First-principles data

crystal & method & remark & result \\
\hline
gas-phase reaction [ScMe3]2 → 2 ScMe3 & ωB97M-V//PBE0-D3(BJ) & not checked against measurements; unsure, as CCSD(T) disagrees & dissociation enthalpy (T = 298 K) 209.3 kJ/mol; Δ_rG (298 K, 1 bar) 145 kJ/mol; Δ_rG (500 K, 1 bar) 101 kJ/mol; Δ_rG (700 K, 1 bar) 59 kJ/mol \\
gas-phase reaction [Ca(OEt)2]2 → 2 Ca(OEt)2 & ωB97M(2)//PBE0-D3(BJ) & not checked against measurements & dissociation enthalpy (T = 298 K) 243.3 kJ/mol \\
the gas-phase reaction [HfF4]2 → 2 HfF4 & ωB97M-V//PBE0-D3(BJ) & not checked against measurements & dissociation enthalpy (T = 298 K) 100.7 kJ/mol; Δ_rG (298 K, 1 bar) 56 kJ/mol; Δ_rG (500 K, 1 bar) 23 kJ/mol; Δ_rG (700 K, 1 bar) -11 kJ/mol \\
gas-phase reaction [Zn(tBu)2]2 → 2 Zn(tBu)2 & r²SCAN-D4//PBE0-D3(BJ) & not checked against measurements; the dimer is a loose pair & dissociation enthalpy (T = 298 K) 34.9 kJ/mol \\
gas-phase reaction [Al(NEt2)3]2 → 2 Al(NEt2)3 & ωB97M(2)//PBE0-D3(BJ) & not checked against measurements & dissociation enthalpy (T = 298 K) 189.0 kJ/mol \\
the gas-phase reaction [BH2F]2 → 2 BH2F & ωB97M-V//PBE0-D3(BJ) & not checked against measurements & dissociation enthalpy (T = 298 K) 58.8 kJ/mol; Δ_rG (298 K, 1 bar) 10 kJ/mol; Δ_rG (500 K, 1 bar) -24 kJ/mol; Δ_rG (700 K, 1 bar) -57 kJ/mol \\
the gas-phase reaction Cu3Cl3 → 3 CuCl & optB88-vdW//PBE0-D3(BJ) & not checked against measurements & ΔH_298 of dissociation 526.2 kJ/mol \\
gas-phase reaction [AlMeCl2]2 → 2 AlMeCl2 & r²SCAN-D4//PBE0-D3(BJ) & - & dissociation enthalpy (T = 298 K) 129.4 kJ/mol \\
gas-phase reaction [Al(tBu)3]2 → 2 Al(tBu)3 & ωB97M-V//PBE0-D3(BJ) & the dimer is a loose pair & dissociation enthalpy (T = 298 K) 48.4 kJ/mol; Δ_rG (298 K, 1 bar) -10 kJ/mol; Δ_rG (500 K, 1 bar) -53 kJ/mol; Δ_rG (700 K, 1 bar) -95 kJ/mol \\
gas-phase reaction [Ca(OMe)2]2 → 2 Ca(OMe)2 & ωB97M-V//PBE0-D3(BJ) & not checked against measurements & dissociation enthalpy (T = 298 K) 232.6 kJ/mol; Δ_rG (298 K, 1 bar) 189 kJ/mol; Δ_rG (500 K, 1 bar) 157 kJ/mol; Δ_rG (700 K, 1 bar) 124 kJ/mol \\
gas-phase reaction [TiEt4]2 → 2 TiEt4 & PBE0-D3(BJ) & not checked against measurements; the dimer is a loose pair & dissociation enthalpy (T = 298 K) 24.4 kJ/mol; ΔS_rxn at 298 K and 1 bar 202 J/(mol K) \\
gas-phase reaction Al2Me6 → 2 AlMe3 & PBE0-D3(BJ) & - & dissociation enthalpy (T = 298 K) 97.3 kJ/mol; ΔS_rxn at 298 K and 1 bar 202 J/(mol K) \\